{"compound": "PN2H", "space_group": "#19", "method": "r2SCAN meta-GGA", "mean Bader charge on phosphorus atoms [e]": 3.67, "mean Bader charge on nitrogen atoms [e]": -2.07, "mean Bader charge on hydrogen atoms [e]": 0.47}
{"compound": "Pt6AuZn5", "space_group": "Immm", "method": "r2SCAN meta-GGA", "mean Bader charge on platinum atoms [e]": -0.55, "mean Bader charge on gold atoms [e]": -0.18, "mean Bader charge on zinc atoms [e]": 0.70}